Calculated properties

The reaction Hf(NEtMe)4 → C12H31HfN4* + H* (by C-H scission; Hf(NEtMe)4 = tetrakis(ethylmethylamido)hafnium) at a full inhibitor layer of ethanol (bound by EtOH → C2H5O* + ½ H2; 6.7 per nm²) on bare W(110) (1.48 nm² cell, gas at 10 Pa) was studied in transition-state theory on r²SCAN+rVV10 (remark: not checked against measurements; an unconfirmed saddle; assumes that the H is carried off; the inhibitors move aside, over an unknown barrier; with estimated vibrations), where its lg(r$_{net}$ / s⁻¹) per site, competing pathways excluded, T = 150 °C equals -27.2, its lg(r$_{net}$ / s⁻¹) per site, competing pathways excluded, T = 250 °C equals -23.4 and its lg(r$_{net}$ / s⁻¹) per site, competing pathways excluded, T = 350 °C equals -20.8.
Within transition-state theory on HSE06-D3(BJ)//r²SCAN+rVV10, the reaction OH* + pyrrole → NC4H4* + H2O on amorphous Al2O3 with 7.2 OH per nm² (1.11 nm² cell, gas at 10 Pa) (remark: r2SCAN+rVV10 missed its lab check on sticking probabilities; includes a surface proton's move; one patch of a glass that a learned potential made; other bonds change too; the slab has a lower form) is found to have a lg(r$_{net}$ / s⁻¹) per site, competing pathways excluded, T = 150 °C of -7.1, a lg(r$_{net}$ / s⁻¹) per site, competing pathways excluded, T = 250 °C of -5.1, a lg(r$_{net}$ / s⁻¹) per site, competing pathways excluded, T = 350 °C of -3.7 and a lg(r$_{net}$ / s⁻¹) per site, competing pathways excluded, T = 450 °C of -2.8.